Calculated properties

Mo0.5Nb0.5Se2 in No. 194, configurationally random alloy | r2SCAN+rVV10 | average Mo–Se bond length: 2.54 Å | average Nb–Se bond length: 2.59 Å
Ta2V0.917Ni0.083O6 in No. 136, configurationally random alloy | r2SCAN+U | average V–O bond length: 2.12 Å | average Ni–O bond length: 2.10 Å
Nb0.5Al0.5B2 in No. 191, configurationally random alloy | DFT-r2SCAN | average Nb–B bond length: 2.44 Å | average Al–B bond length: 2.41 Å
VAl0.75Pt2.25 in No. 139, configurationally random alloy | DFT-r2SCAN | average V–Al bond length: 2.82 Å | average V–Pt bond length: 2.74 Å | average first-neighbour Al–Al interatomic distance: 2.86 Å | average Al–Pt bond length: 2.66 Å | average first-neighbour Pt–Pt interatomic distance: 2.81 Å
Gd1.25La0.75Sn2O7 in No. 227, configurationally random alloy | DFT-r2SCAN | average Gd–O bond length: 2.48 Å | average La–O bond length: 2.54 Å
Sc1.5In0.5Si2O7 in C2/m, random alloy | DFT-r2SCAN | average Sc–O bond length: 2.13 Å | average In–O bond length: 2.17 Å
In0.938Co0.062Sb in No. 216, configurationally random alloy | r2SCAN+rVV10 | average In–Sb bond length: 2.82 Å | average Co–Sb bond length: 2.57 Å
CaIr0.5Pt0.5O3 in No. 63, configurationally random alloy | DFT-r2SCAN | average Ir–O bond length: 2.02 Å | average Pt–O bond length: 2.04 Å
LaV0.75Pd0.25O3 in No. 14, configurationally random alloy | r2SCAN+U | average V–O bond length: 2.00 Å | average Pd–O bond length: 2.19 Å
Al0.746Rh0.254 in Fm-3m, random alloy | DFT-r2SCAN | average first-neighbour Al–Al interatomic distance: 2.81 Å | average Al–Rh bond length: 2.66 Å | average first-neighbour Rh–Rh interatomic distance: 2.95 Å
LaLu0.75Sc0.25O3 in No. 62, configurationally random alloy | DFT-r2SCAN | average Lu–O bond length: 2.21 Å | average Sc–O bond length: 2.13 Å
Fe0.25Zn0.75Ta2O6 in No. 136, configurationally random alloy | r2SCAN+U | average Fe–O bond length: 2.14 Å | average Zn–O bond length: 2.11 Å
Sc0.631In0.369N in No. 225, configurationally random alloy | DFT-r2SCAN | average Sc–N bond length: 2.26 Å | average In–N bond length: 2.31 Å
Mn0.5Co0.5Sn2 in No. 140, configurationally random alloy | DFT-r2SCAN | average first-neighbour Mn–Mn interatomic distance: 2.77 Å | average Mn–Co bond length: 2.67 Å | average Mn–Sn bond length: 2.85 Å | average first-neighbour Co–Co interatomic distance: 2.82 Å | average Co–Sn bond length: 2.78 Å
YN0.233S0.767 in Fm-3m, random alloy | DFT-r2SCAN | average Y–N bond length: 2.52 Å | average Y–S bond length: 2.76 Å
Zr2Se0.25S0.75 in Pnnm, random alloy | DFT-r2SCAN | average Zr–Se bond length: 2.76 Å | average Zr–S bond length: 2.71 Å
BaMo0.35W0.65O4 in No. 88, configurationally random alloy | DFT-r2SCAN | average Mo–O bond length: 1.77 Å | average W–O bond length: 1.78 Å
Gd0.125Y0.875VO3 in No. 62, configurationally random alloy | r2SCAN+U | average Gd–O bond length: 2.45 Å | average Y–O bond length: 2.43 Å
AgIn0.35Al0.65Te2 in No. 122, configurationally random alloy | r2SCAN+rVV10 | average In–Te bond length: 2.79 Å | average Al–Te bond length: 2.63 Å
Ga1.75Y0.25O3 in No. 12, configurationally random alloy | DFT-r2SCAN | average Ga–O bond length: 1.95 Å | average Y–O bond length: 2.19 Å
Cu2ZnSiSe1.5S2.5 in No. 31, configurationally random alloy | DFT-r2SCAN | average Cu–Se bond length: 2.41 Å | average Cu–S bond length: 2.29 Å | average Zn–Se bond length: 2.45 Å | average Zn–S bond length: 2.36 Å | average Si–Se bond length: 2.28 Å | average Si–S bond length: 2.16 Å
Bi1.5Cr0.5Te3 in No. 166, configurationally random alloy | r2SCAN+rVV10 | average Bi–Te bond length: 3.15 Å | average Cr–Te bond length: 2.83 Å
Nb0.75Ti2.25Se4 in P63/m, random alloy | DFT-r2SCAN | average Nb–Se bond length: 2.65 Å | average Ti–Se bond length: 2.60 Å
Ti3Si0.5Ge0.5C2 in No. 194, configurationally random alloy | DFT-r2SCAN | average Ti–Si bond length: 2.71 Å | average Ti–Ge bond length: 2.73 Å | average first-neighbour Si–Si interatomic distance: 3.05 Å | average Si–Ge bond length: 3.09 Å | average first-neighbour Ge–Ge interatomic distance: 3.10 Å